DFT results

crystal	space group	case	functional	remark	result
monoclinic hafnium oxide	P21/c, No. 14	Ti substituting for Hf neighboring Si substituting for Hf, charge 0, atom: Ti with 6 O at 1.83 to 2.28 Å, part of the defect	PBEsol ΔSCF on r2SCAN geometries	such values missed their lab check, which had only other elements	Ti 2p binding energy minus that of titanium substituting for hafnium in charge state 0 -0.13 eV
monoclinic ZrO2	P21/c	Mg on Zr's site next to Ti on Zr's site, charge 0, atom: Ti with 7 O at 1.81 to 2.47 Å, part of the defect	HSE06 ΔSCF on r2SCAN geometries	such values missed their lab check, which had only other elements	Ti 2p binding energy minus that of titanium substituting for zirconium in charge state 0 -0.23 eV